sapphire (alumina), Zr substitutional on Al adjacent to a Zn substitutional on Al, charge -1, spin 1/2, about C1 symmetry, nucleus: Zn with 6 O at 1.91 to 2.24 Å, part of the defect, 2.82 Å from the atom with the most spin by DD-PBE0 on HSE06 geometries (remark: the isotropic part lacks core polarization) => ⁶⁷Zn isotropic hyperfine interaction A_iso -0.05 MHz, ⁶⁷Zn dipolar hyperfine coupling T (A∥ = a_iso + 2T) 0.37 MHz